Calculated properties

When NdIrSi3 (I4mm, No. 107) is calculated with r2SCAN meta-GGA, the B_0 is 135 GPa.
When KDyTe2 (R-3m, No. 166) is calculated with r2SCAN meta-GGA, the B_0 is 31 GPa.
When ZrMnIr (Imma, No. 74) is calculated with r2SCAN meta-GGA, the B_0 is 181 GPa.
We ran r2SCAN meta-GGA on W2Fe3Si (P6_3/mmc, No. 194) and found that its B_0 is 238 GPa.